Simulation summary

- amorphous Al₂O₃ with 7.2 OH/nm², reaction [C5H7O2]* + Hf(NMe2)4 → NMe2* + [C5H7O2]Hf(NMe2)3* (Hf(NMe2)4 = tetrakis(dimethylamido)hafnium) at a full inhibitor layer of acetylacetone (enol) (bound by Hacac + OH* → C5H7O2* + H2O; 3.6 per nm²), 1.11 nm² cell: rev-vdW-DF2//r²SCAN+rVV10 (remark: not checked against measurements; a higher saddle may lie on the way; from a constrained structure, not a true saddle; one patch of a glass that a learned potential made; the slab has a lower form) transition-state energy (relative to the separated reactants) 1.05 eV, activation barrier (from the adsorbed state) 1.63 eV